Computed values

Compound  Symmetry  Theory  Result
monoclinic C₇H₃F₃O₂  P2₁/c, no. 14  r2SCAN + SOC  valence spin splitting 0.00 meV; valence spin splitting coefficient α 0.00 eV Å; conduction spin splitting 0.00 meV; conduction spin splitting coefficient α 0.00 eV Å
tetragonal CoRa₂F₆  I4/mmm, no. 139  r2SCAN+U  magnetic moment 0.00 μB/atom